Calculated properties

When RhCu2Mg3 [P4/mmm] is calculated with TPSS, the average DOS within approximately ±0.2 eV of the Fermi level is 0.332 states/eV per atom.
We ran DFT (PBEsol) on RbLiSe [P-6m2] and found that its V/N is 28 A^3/atom.
When CdZnSeTe [P3m1] is calculated with DFT (r2SCAN) (remark: without LO-TO splitting), the maximum zone-center phonon frequency (no LO-TO splitting) is 221 cm^-1.
When HfSnO$_{4}$ [Cmmm] (under 7.5 GPa) is calculated with DFT (PBEsol), the frequency of the lowest Γ-point optical mode (negative values denote imaginary frequencies) is 76.56 cm^-1, the orientation-averaged phonon thermal conductivity at 300 K is 29.39 W/(m K) and the isotopically pure lattice thermal conductivity κ$_{pure}$ at 300 K, averaged over x, y and z is 29.89 W/(m K).
When ZnTlAlSe$_{3}$Te [P1] is calculated with DFT (PBEsol), the K$_{0}$ is 35 GPa.
When BaCa2MgSi2O8 [P-3] is calculated with SevenNet-l3i5 (machine-learned potential) (remark: without LO-TO splitting), the maximum zone-center phonon frequency (no LO-TO splitting) is 952 cm^-1.
When AlB$_{4}$Sb$_{5}$ [R3m] is calculated with PET-OMat-S (machine-learned potential), the C$_{44}$ is 44.17 GPa, the Poisson's ratio (Voigt–Reuss–Hill average) is 0.235, the empirically predicted hardness H$_{V}$ is 7.752 GPa, the polycrystalline longitudinal sound velocity is 5.166 km/s, the speed of sound (shear waves, polycrystal) is 3.041 km/s and the Debye temperature from elastic wave velocities is 367.8 K.
When Hf$_{4}$GeC$_{3}$ [Pm$\bar{3}$m] is calculated with PET-OMAD-S (machine-learned potential), the V/N is 14 A^3/atom.
When Zn$_{5}$S$_{3}$SeTe [R3m] is calculated with PET-OMat-S (machine-learned potential), the V/N is 23 A^3/atom.
When YAgOTe [R-3m] is calculated with DFT (r2SCAN), the formation energy from the elements is -1.9 eV atom⁻¹.
We ran hybrid DFT (HSE06) on Cd$_{2}$Be$_{2}$STe$_{3}$ [P3m1] and found that its CBM effective mass is 0.23 m_e.
We ran DFT (r2SCAN) on Zn$_{6}$S$_{5}$Te [Cm] and found that its unit-cell edge length a is 20.24 angstrom, its b-axis length is 3.902 angstrom, its c is 6.749 angstrom, its ρ is 4.492 g/cm³, its mean NN distance is 2.353 angstrom and its ∠(a, c) of the conventional cell is 109.4 deg.
We ran MACE-MPA-0 (machine-learned potential) on Cd$_{2}$HgSSe$_{2}$ [P3m1] and found that its shear modulus (VRH average) is 12.75 GPa, its Young's modulus (Voigt–Reuss–Hill average) is 34.68 GPa, its C$_{11}$ is 62.87 GPa, its C$_{12}$ is 32.41 GPa, its C$_{13}$ is 28.29 GPa and its C$_{33}$ is 68.17 GPa.
We ran DFT (r2SCAN) on SrAlSnH [P3m1] and found that its computed bandgap is 0.9 eV.
We ran DFT (PBEsol) on ZnPb$_{2}$HgS$_{4}$ [P$\bar{4}$2m] (remark: doubtful) and found that its direction-averaged optical dielectric constant is 8.218 and its long-wavelength index of refraction (isotropic average) is 2.867.
We ran DFT (r2SCAN) on CuBi$_{2}$CrO$_{6}$ [C2/m] and found that its formation energy from the elements is -1.4 eV atom⁻¹.